Computed values

| Crystal | Case | Functional | Result |
|---|---|---|---|
| NaCl-type AlN with 16.7% Zn and 16.7% Zr substitution on the cation sublattice | stress-free, one quasi-random Al32Zn8Zr8N48 cell | r2SCAN+rVV10 | effective coordination number of Al 5.7; mean interatomic distance from Al to its bonded neighbors 2.054 Å; effective coordination number of Zr 5.8; mean interatomic distance from Zr to its bonded neighbors 2.165 Å; effective coordination number of Zn 5.6; mean interatomic distance from Zn to its bonded neighbors 2.158 Å |
| Mg/Zr co-substituted wurtzite AlN with cation-site fractions of 12.5% Mg and 12.5% Zr | stress-free, one quasi-random Al36Mg6Zr6N48 cell | r2SCAN+rVV10 | effective coordination number of Al 3.9; mean interatomic distance from Al to its bonded neighbors 1.899 Å; effective coordination number of Zr 4.0; mean interatomic distance from Zr to its bonded neighbors 2.060 Å; effective coordination number of Mg 3.9; mean interatomic distance from Mg to its bonded neighbors 2.058 Å |